DFT results

gas-phase reaction [Zr(vinyl)4]2 → 2 Zr(vinyl)4
functional: ωB97M(2)//PBE0-D3(BJ)
remark: not checked against measurements
dissociation enthalpy at 298 K: 90.4 kJ/mol